{"formula": "initially bare Si0.5Ge0.5(100), with buckled dimers (p(2×2)), after adsorbing 6.5 HF per nm²", "case": "removal of one surface atom as GeH2(g), A = 1.23 nm² per surface cell", "xc": "r2SCAN+rVV10", "remark": "not checked against measurements; a rebuilt layer, which a real surface needn't reach; an upper bound; one random arrangement of the alloy", "lowest-energy removal cost among the sites examined, any ligands taken off the surface [eV]": 3.00}
{"formula": "silver (100) surface, bare before adsorption, with 18.1 × 10¹⁴ Br atoms/cm² adsorbed", "case": "removal of one surface atom as AgBr(g), A = 1.33 nm² per surface cell", "xc": "r2SCAN+rVV10", "remark": "not checked against measurements; a rebuilt layer, which a real surface needn't reach; an upper bound", "lowest-energy removal cost among the sites examined, any ligands taken off the surface [eV]": 3.21}
{"formula": "originally adsorbate-free Si(100) with buckled dimer rows in p(2×2) order, with 6.8 HCl nm⁻² added by adsorption", "case": "removal of one surface atom as SiCl2(g), A = 1.18 nm² per surface cell", "xc": "RPBE//r2SCAN+rVV10", "remark": "not checked against measurements; a rebuilt layer, which a real surface needn't reach; an upper bound", "lowest-energy removal cost among the sites examined, any ligands taken off the surface [eV]": 1.04}
{"formula": "aluminum (110) surface, bare before adsorption, with 4.4 × 10¹⁴ O atoms/cm² adsorbed", "case": "removal of one surface atom as Al(g), A = 0.90 nm² per surface cell", "xc": "rev-vdW-DF2//r2SCAN+rVV10", "remark": "not checked against measurements; a rebuilt layer, which a real surface needn't reach; an upper bound", "lowest-energy removal cost among the sites examined, any ligands taken off the surface [eV]": 3.66}
{"formula": "initially bare amorphous HfO2, after adsorbing 5.0 HBr per nm²", "case": "removal of one surface atom as H2O(g), 1.20 nm² cell", "xc": "r2SCAN+rVV10", "remark": "not checked against measurements; a rebuilt layer, which a real surface needn't reach; an upper bound; one patch of a glass that a learned potential made", "lowest-energy removal cost among the sites examined, any ligands taken off the surface [eV]": 1.25}
{"formula": "Cl-adsorbed NiAl(110) (θ = 17.3 Cl/nm², initially adsorbate-free surface)", "case": "removal of one surface atom as NiCl2(g), A = 0.92 nm² per surface cell", "xc": "rev-vdW-DF2//r2SCAN+rVV10", "remark": "not checked against measurements; a rebuilt layer, which a real surface needn't reach; an upper bound", "lowest-energy removal cost among the sites examined, any ligands taken off the surface [eV]": 3.23}
{"formula": "initially bare a-InGaZnO₄ after replacement of 3.4 O/nm² with Cl (2 Cl per O replaced)", "case": "removal of one surface atom as GaCl3(g), A = 1.16 nm² per surface cell", "xc": "RPBE//r2SCAN+rVV10", "remark": "not checked against measurements; a rebuilt layer, which a real surface needn't reach; an upper bound; one patch of a glass that a learned potential made", "lowest-energy removal cost among the sites examined, any ligands taken off the surface [eV]": 1.29}
{"formula": "Cl-adsorbed TiN(100) (θ = 5.6 Cl/nm², initially adsorbate-free surface)", "case": "removal of one surface atom as TiCl(g), A = 0.71 nm² per surface cell", "xc": "r2SCAN+rVV10", "remark": "not checked against measurements; an upper bound", "lowest-energy removal cost among the sites examined, any ligands taken off the surface [eV]": 7.59}
{"formula": "initially bare InP(110), after adsorbing 8.2 Cl per nm²", "case": "removal of one surface atom as PCl3(g), 1.47 nm² cell", "xc": "RPBE//r2SCAN+rVV10", "remark": "not checked against measurements; a rebuilt layer, which a real surface needn't reach; an upper bound", "lowest-energy removal cost among the sites examined, any ligands taken off the surface [eV]": 0.55}
{"formula": "HF-dosed SiO₂ (0001) surface (α-quartz, initially 9.7 geminal Si-OH per nm²) after adsorption of 5.6 HF per nm²", "case": "removal of one surface atom as H2O(g), A = 1.44 nm² per surface cell", "xc": "HSE06//r2SCAN+rVV10", "remark": "not checked against measurements; an upper bound", "lowest-energy removal cost among the sites examined, any ligands taken off the surface [eV]": 0.49}
{"formula": "HCl/GaN(10-10) (4.1 molecules nm⁻² adsorbed on the clean surface)", "case": "removal of one surface atom as NH3(g), A = 0.99 nm² per surface cell", "xc": "RPBE//r2SCAN+rVV10", "remark": "not checked against measurements; an upper bound", "lowest-energy removal cost among the sites examined, any ligands taken off the surface [eV]": 4.74}
{"formula": "reconstructed fluorinated wurtzite ZnO(10-10) surface bearing F, after adsorption of 6.0 HF molecules per nm²", "case": "removal of one surface atom as H2O(g), A = 1.34 nm² per surface cell", "xc": "rev-vdW-DF2//r2SCAN+rVV10", "remark": "not checked against measurements; a rebuilt layer, which a real surface needn't reach; an upper bound", "lowest-energy removal cost among the sites examined, any ligands taken off the surface [eV]": 2.04}
{"formula": "Cl-adsorbed GaAs(110) (θ = 5.9 Cl/nm², initially adsorbate-free surface)", "case": "removal of one surface atom as AsCl3(g), A = 1.35 nm² per surface cell", "xc": "HSE06//r2SCAN+rVV10", "remark": "not checked against measurements; a rebuilt layer, which a real surface needn't reach; an upper bound", "lowest-energy removal cost among the sites examined, any ligands taken off the surface [eV]": 4.63}
{"formula": "β-Si3N4(0001) with 6.0 F and 6.0 NH per nm², after replacing 2.0 N per nm² by 3 F each", "case": "removal of one surface atom as SiF4(g), 1.50 nm² cell", "xc": "rev-vdW-DF2//r2SCAN+rVV10", "remark": "not checked against measurements; a rebuilt layer, which a real surface needn't reach; an upper bound", "lowest-energy removal cost among the sites examined, any ligands taken off the surface [eV]": 3.47}
{"formula": "initially clean α-Al₂O₃(0001) surface after adsorption of 5.1 HF molecules per nm²", "case": "removal of one surface atom as H2O(g), A = 1.37 nm² per surface cell", "xc": "rev-vdW-DF2//r2SCAN+rVV10", "remark": "not checked against measurements; a rebuilt layer, which a real surface needn't reach; an upper bound", "lowest-energy removal cost among the sites examined, any ligands taken off the surface [eV]": 2.50}
{"formula": "copper (110) surface, bare before adsorption, with 16.7 × 10¹⁴ N atoms/cm² adsorbed", "case": "removal of one surface atom as Cu(g), A = 0.72 nm² per surface cell", "xc": "RPBE//r2SCAN+rVV10", "remark": "not checked against measurements; a rebuilt layer, which a real surface needn't reach; an upper bound; the slab may be too thin", "lowest-energy removal cost among the sites examined, any ligands taken off the surface [eV]": 3.49}